Computed values

Q: What does self-consistent phonons (a learned potential corrected by r2SCAN, on DFT's structure as the potential relaxed it when warm) give for Zr$_{19}$TiSnSb$_{12}$N$_{3}$ (space group P312) (temperature: 300)?
A: The minimum static SCPH frequency in the supercell at 300 K with a machine-learned potential corrected to r2SCAN is 13 cm^-1, the static frequency of the softest cell-doubling mode at 300 K (SCPH, r2SCAN-corrected potential) is 13 cm^-1, the lowest static optical phonon frequency at Γ (SCPH, r²SCAN-corrected potential, 300 K) is 40 cm^-1, the anharmonicity measure σ including zero-point motion at 300 K from SCPH with an r2SCAN-corrected potential is 0.20, the SCPH volume V at T = 300 K with an interatomic potential corrected to the r2SCAN level is 20.72 Å³/atom and the F$_{vib}$(300 K, SCPH, r2SCAN-corrected MLIP) is -21.8 meV atom⁻¹.